Calculated properties

* Bi₂GeTe₄ (#166), temperature: 600, bands: hse06, carriers: holes, doping: 19: r2SCAN's bands fitted to HSE06's (with spin-orbit coupling) SOC-included HSE06 gap of the input bands 0.07 eV
* Ba₂MnTaO₆ (#139): r2SCAN+U mass per unit volume 7.48 g/cm^3, decomposition energy (negative if stable) 2 meV/atom
* GeB₃₉As₃₇Te (#143): hybrid DFT (HSE06) mass per unit volume 5.27 g/cm^3, decomposition energy (negative if stable) 51 meV/atom
* Mo₂Si (#140), spin-orbit: if heavy: anisotropic Eliashberg theory in r2SCAN anisotropic Eliashberg Tc with the r2SCAN functional (incl. SOC correction, if any) 5.2 K
* TiV4C4 (C2/m): DFT (PBEsol) calculated electronic band gap 0.00 eV
* Ag₂MgSnSe₄ (#82): DFT (r2SCAN) incompressibility 49 GPa
* NaZnAlS₃ (#9): DFT (r2SCAN) (remark: without LO-TO splitting) highest-frequency Γ mode without LO–TO splitting 470 cm^-1
* La3Ru4Ir4B6 (Fmmm): DFT (r2SCAN) enthalpy of formation -0.68 eV atom⁻¹